Simulation summary

Q: What does r²SCAN give for Mg-doped wurtzite ZnS with Mg on 16.7% of cation sites (stress-free, one quasi-random Zn40Mg8S48 cell) (remark: not checked against measurements)?
A: The longitudinal sound speed along c at open circuit is 6.08 km/s.

Q: What does r²SCAN give for the Sc vacancy complexed with a H interstitial in cubic scandium(III) oxide (charge 0, on the Sc site with 6 O at 2.08 to 2.16 Å, atom: O with 1 H at 0.98 Å and 3 Sc at 2.15 to 2.24 Å, 1.0 Å from the defect)?
A: The Bader charge of O (ground state) is -1.41 e and the change in the Bader charge of O (from the perfect crystal) is -0.03 e.

Q: What does HSE give for an Ar interstitial in ordered Sc0.125Al0.875N (No. 8) (an ordered alloy) (remark: the carriers may be the host's own; a lower state may be missing; a further charge may be stable; this method missed its lab check)?
A: The lowest stable charge is 0.00 e.

Q: What does r²SCAN give for C14 YOs2 (remark: not checked against measurements; the lattice has imaginary phonons at 295 K in one or more functionals)?
A: The share of the projected density of states at the Fermi level (Y s orbitals) is 2 %, the share of the projected density of states at the Fermi level (Y d orbitals) is 14 %, the share of the projected density of states at the Fermi level (Os s orbitals) is 2 %, the share of the projected density of states at the Fermi level (Os p orbitals) is 3 % and the share of the projected density of states at the Fermi level (Os d orbitals) is 80 %.

Q: What does HSE give for an O vacancy whose neighbors include 2 N in place of 2 O, near the interface of a-HfO2 on a-In2O3 (1.0 Å into the amorphous HfO2 from interface 1) (remark: one site in one model; shallow levels aren't counted; involves a charge at which two N have bonded as N2 or its anion; the defect moves or rebonds away from this site; its depth differs with its charge)?
A: The stable charge across the gap of amorphous In2O3 is 6 e.

Task: estimate the HSE result for C on Si's site next to Mg on Si's site in 4H-SiC (P63mc) (4H polytype, charge -1, spin 1/2, on the quasi-cubic site of Si and the quasi-cubic site of Si, about C1 symmetry, nucleus: C with 4 Si at 1.88 to 1.90 Å, 2.91 Å from the atom with the most spin).
Answer: principal ¹³C hyperfine value (smallest in size) 7.76 MHz, principal ¹³C hyperfine value (middle in size) 7.99 MHz, principal ¹³C hyperfine value (largest in size) 21.9 MHz and core-polarization part of the isotropic ¹³C hyperfine coupling -4.80 MHz

Task: estimate the r²SCAN result for Ir in solid solution in rhodium aluminide (No. 221) (rich limits set by the pure elements or spontaneous vacancies, ignoring other compounds) (remark: this method missed its lab check).
Answer: equilibrium activation energy of diffusion by Rh vacancies, from its most stable site (Rh-rich) 6.09 eV and equilibrium activation energy of diffusion by Rh vacancies, from its most stable site (Al-rich) 4.30 eV

Task: estimate the PBEsol (partly with r²SCAN force constants) + T-matrix and Boltzmann transport result for interstitial N in zinc-blende GeSi (F-43m) (ordered model, charge +1, no free-carrier scattering) (remark: the same calculation in r2SCAN missed its lab check on dopants that give free carriers; rough, as its electronic state depends on the k-points; the real, disordered material conducts heat much less well; rough, as an atom is too loosely held to be harmonic; the force constants are rough).
Answer: threshold defect concentration (lowering the lattice thermal conductivity at 300 K by 10%) 1.9e+18 cm⁻³ and threshold defect concentration (lowering the lattice thermal conductivity at 300 K by 50%) 3.5e+19 cm⁻³

Task: estimate the rev-vdW-DF2 with HSE06 band edges result for an Au interstitial in gallium(III) phosphide (with the pure elements as reservoirs) (remark: a lower state may be missing; not checked against measurements).
Answer: formation energy with Fermi level in mid gap 3.18 eV and most stable charge with Fermi level in mid gap 1 e

Q: What does r²SCAN on HSE06 geometries give for F incorporated on the O sublattice complexed with Hf incorporated on the Zr sublattice in monoclinic zirconium oxide (charge 0, spin 1/2, on the O site with 3 Zr at a mean 2.09 Å, about C1 symmetry, nucleus: Zr with 6 O at 2.12 to 2.26 Å and 1 F at 2.23 Å, with the most spin) (remark: hardly checked against measurements for such a metal; much of the isotropic part may be the PAW potential's error; the isotropic part is numerically unsure by about 3 MHz; the orbital term is left out, and may be large; the isotropic part lacks core polarization; in a test radical the isotropic part was over 25% off the all-electron value)?
A: The isotropic ⁹¹Zr hyperfine coupling a is 67.0 MHz.

Q: What does transition-state theory with Eckart tunneling on ωB97M-V//ωB97X-D3(BJ) give for the homogeneous gas-phase protolytic reaction between AlH(CH3)2 and HBr producing AlH(CH3)Br and CH4 (remark: this method missed its lab check on rates)?
A: The log10 of the rate constant in cm³ molecule⁻¹ s⁻¹ (100 °C, high-pressure limit) is -13.8, the log10 of the rate constant in cm³ molecule⁻¹ s⁻¹ (200 °C, high-pressure limit) is -13.6, the log10 of the rate constant in cm³ molecule⁻¹ s⁻¹ (300 °C, high-pressure limit) is -13.5 and the log10 of the rate constant in cm³ molecule⁻¹ s⁻¹ (400 °C, high-pressure limit) is -13.3.

Q: What does harmonic transition-state theory on RPBE//rev-vdW-DF2 give for HCOOH* → COOH* + H* on acac-precovered Ir(211) (1.6 acac/nm²) (1.82 nm² cell, acac: acetylacetonate) (remark: the layer rearranges into a lower form than its reference; the layer has a lower arrangement that the search missed; counts from the reactant's rearranged layer; the top may be too high, as its layer is in a higher form than the reactant's; the search may have missed a lower arrangement of the layer)?
A: The log10 of the forward rate constant in s⁻¹ (200 °C) is 10.0, the log10 of the forward rate constant in s⁻¹ (300 °C) is 10.4 and the log10 of the forward rate constant in s⁻¹ (400 °C) is 10.7.

Task: estimate the rev-vdW-DF2 result for RuH2(PF3)4(ads) on RuAl(100) (Al-term., 1.9 CH3CH(CH2)CH3/nm² preadsorbed) (1.61 nm² cell) (remark: this method missed its lab check on clean surfaces; an adsorbed state may be short-lived).
Answer: adsorption energy (negative if bound) -0.87 eV

Q: What does r²SCAN-D4/SMD//B3LYP-D4 give for the aqueous reaction of water with the SiO2 model cluster SiF3-OSi(OH)3 that breaks the Si–O bond (1 further explicit water, in pure water, associative path) (remark: this method missed its lab check; the vibrations don't confirm a saddle)?
A: The Gibbs energy of the third transition state relative to the separated reactants (H transfer, 25 °C) is 41.3 kJ/mol.

Q: What does binary-encounter-Bethe (BEB) theory on G0W0 levels//ωB97X-D3(BJ) give for gaseous Nb(NMe2)3 (name: tris(dimethylamido)niobium) (remark: not checked against measurements)?
A: The peak total electron-impact ionization cross section is 33.8 Å² and the electron energy at the peak of the ionization cross section is 70 eV.

Q: What does r²SCAN on r²SCAN+rVV10 geometries give for reacted SOCl2 (split into S (on W), O (on W) and 2 × Cl (on W)) on clean W(110) surface (coverage 0.88 per nm²) (remark: other products may be lower)?
A: The work function with the adsorbate is 4.67 eV.

Task: estimate the TASK result for interstitial-type O defect near the boundary of non-crystalline Al2O3 on non-crystalline In3GaZn2O8 (2.2 Å into the amorphous Al2O3 from interface 1, bonded to 1 Al + 1 In + 1 O at charge +2, bonded to 2 Al + 1 In at charge -2) (remark: one site in one model; the glass itself may hold the carrier; the same calculation in HSE06 missed its lab check).
Answer: transition level above valence band of amorphous In3GaZn2O8 (+1/0) 0.16 eV

Task: estimate the r²SCAN+rVV10 result for a gain peak (mostly the C-H stretch of CH bonded to three C; the higher in wavenumber of 2 such) in the infrared difference spectrum (after less before, reacting groups only, field normal to the surface, 20 cm-1 line width) of the step C-H* + Hf(NMe2)4 → C-Hf(NMe2)3* + HNMe2 on H/diamond(111) (one H on each outermost C) (0.9 nm² cell) (remark: not checked against measurements; the product may have lower forms).
Answer: infrared intensity gained (per cell, as that of one line of the same height) 11 km/mol

Q: What does r²SCAN+rVV10 on rescaled r²SCAN geometries give for interstitial He in IrSi (Pnma) (under 1 bar of He, if no compound forms) (remark: not checked against measurements)?
A: The log10 of the solubility in He atoms per host atom (100 °C) is -54.4, the log10 of the solubility in He atoms per host atom (400 °C) is -33.3 and the log10 of the solubility in He atoms per host atom (800 °C) is -23.4.

Task: estimate the optB88-vdW//rev-vdW-DF2 result for N2O* → NO* + N* on Ru(0001) precovered with 9.8 CO/nm² (1.02 nm² cell) (remark: not checked against measurements).
Answer: reaction energy (each species adsorbed separately) -1.68 eV

Q: What does r²SCAN give for a freestanding (0001) thin film (t = 0.72 nm) of tantalum mononitride (No. 187) (5 atomic layers, both faces Ta-terminated, with 6.7 F atoms/nm² adsorbed in an ordered layer on the top face, 300 K, current along [11-20]) (remark: not checked against measurements; magnetic here, unlike the bulk, perhaps spuriously; functionals differ widely on its moments; not relaxed again in its lowest spin state; another spin state competes)?
A: The ballistic conductance per width is 4.08 G₀/nm, the ballistic conductance per cross-sectional area is 0.438 ×10¹⁵ S/m², the ratio to the bulk's ballistic conductance per area is 12.3, the ratio to the bulk's conductivity (at the same constant relaxation time) is 11.3, the share of the ballistic conductance in the majority spin channel is 27 % and the ratio to the clean film's ballistic conductance (along the same crystal direction) is 0.669.

Task: estimate the HSE result for Ge incorporated on the Al sublattice complexed with Mg incorporated on the Al sublattice in aluminum nitride (charge +1, spin 1/2, about Cs symmetry, nucleus: Ge with 4 N at 1.85 to 1.88 Å, part of the defect, 4.95 Å from the atom with the most spin) (remark: the isotropic part lacks core polarization).
Answer: isotropic ⁷³Ge hyperfine coupling a 0.38 MHz and axial ⁷³Ge hyperfine coupling b (A∥ = a + 2b) -0.12 MHz

Task: estimate the TASK result for interstitial O near the interface of HfO2/SiO2 on Si(110) (3.3 Å into the Si from interface 1, the upper (110) face of Si against SiO2, bonded to 2 Si at charge 0) (remark: one site in one model; shallow levels aren't counted).
Answer: stable charge across the gap of Si 0.00 e

Task: estimate the TASK on r²SCAN+rVV10 geometries result for a short-circuited Pt(111)/wurtzite Al0.67Sc0.33N(0001)/Pt(111) capacitor (8 cation planes thick, ordered alloy with zigzag chains of the rarer cation, fcc Pt strained to fit the film, abrupt single-domain model, with Ru in place of the metal of the electrode's first plane at its top interface, polarized toward the top interface) (remark: not checked against measurements).
Answer: shift of the top interface's electron barrier from the unmodified interface's -0.46 eV

Task: estimate the r²SCAN + one-dimensional multiphonon theory with HSE06 coupling result for La on Al's site in α-Al2O3 (R-3c) (net spin 2 μB at charge +2 and 1 μB at charge +1) (remark: the carrier changes its orbital on the way; one charge would lose its carrier to a band; such values missed their lab check badly, and real capture can be far faster).
Answer: direct multiphonon capture cross-section at 300 K (hole capture at charge +1) 9.3e-21 cm²

Q: What does r²SCAN+rVV10 give for P42/nmc tetragonal ZrO2, Lu on 6.25% of cation sites, compensating O vacancies on 1.56% of O sites (clamped to the polar phase's (001) plane at 0% biaxial strain, in its own lowest orientation, one quasi-random Zr30Lu2O63 cell)?
A: The mean bond length of O is 2.156 Å.

Task: estimate the r²SCAN with semicore states result for an O atom (bonded to 1 In and 3 Zn at 1.97 to 2.09 Å) in amorphous ternary oxide containing indium and zinc in a mole ratio of 1 to 5 (defect-free, quenched sample 6) (remark: such values missed their lab check; a learned potential made the glass).
Answer: quadrupole coupling C_Q of ¹⁷O -2.21 MHz

Q: What does r²SCAN give for Y on La's site next to interstitial O in hexagonal La2O3 (P-3m1) (charge -2, on the O site with 4 La at 2.37 to 2.45 Å)?
A: The Bader charge of O (mean over 2 atoms 4.4 Å from the defect's centre) is -1.40 e, the Bader charge of O (one atom 5.0 Å from the defect's centre) is -1.40 e, the Bader charge of O (one atom 5.1 Å from the defect's centre) is -1.41 e, the Bader charge of La (one atom 5.5 Å from the defect's centre) is 2.08 e, the Bader charge of La (one atom 5.6 Å from the defect's centre) is 2.08 e and the Bader charge of La (one atom 6.1 Å from the defect's centre) is 2.07 e.

Task: estimate the r²SCAN ΔSCF result for Br incorporated on the O sublattice in monoclinic hafnium dioxide (No. 14) (charge -1, on the O site with 3 Hf at 2.04 to 2.14 Å, atom: O with 3 Hf at 2.01 to 2.20 Å and 1 Br at 2.60 Å, 2.6 Å from the defect) (remark: such values missed their lab check).
Answer: core-level O 1s binding-energy shift (relative to the same site in the perfect crystal) -0.62 eV, core-level O 1s binding-energy shift (relative to the mean over O's sites in the perfect crystal) -0.86 eV, initial-state part of the O 1s shift (relative to the same site in the perfect crystal) -0.39 eV and final-state (screening) part of the O 1s shift (relative to the same site in the perfect crystal) -0.23 eV

Task: estimate the LAK on r²SCAN geometries result for an In atom (bonded to 6 O at 2.10 to 2.32 Å) in amorphous In-Ga-Zn oxide (In:Ga:Zn = 1:2:1) (defect-free, quenched sample 5) (remark: such values missed their lab check, which had only other elements; a learned potential made the glass).
Answer: quadrupole coupling C_Q of ¹¹⁵In 228 MHz

Task: estimate the r²SCAN result for an intact Ge–Si bond near the interface between SiO2 and Ge(001) (0.2 Å into the amorphous SiO2 from interface 2, at a site bonded to 2 Ge + 1 O + 1 Si) (remark: one site in one model; one charge is only metastable; a lower state of another sort isn't counted; includes a wider rearrangement of the stack; the defect moves or rebonds away from this site; the same calculation in HSE06 missed its lab check).
Answer: transition level above valence band of Ge (+1/0) -0.33 eV

Q: What does HSE06 ΔSCF give for an O atom (bonded to 1 H at 0.97 Å, 2 Zn at 1.99 to 2.05 Å and 1 In at 2.22 Å; bonded to the added H; 6.7 Å into the amorphous InGaZn4O7 from the other interface) at interstitial H (charge +1; 6.9 Å into the amorphous InGaZn4O7 from the interface) in a stack of all-amorphous Al2O3-on-InGaZn4O7 stack (remark: atoms' shifts narrowly missed their lab check; one small model of the interface; atoms move off their sites)?
A: The core-level O 1s binding-energy shift (relative to the mean line inside the amorphous InGaZn4O7 without the defect) is 1.68 eV.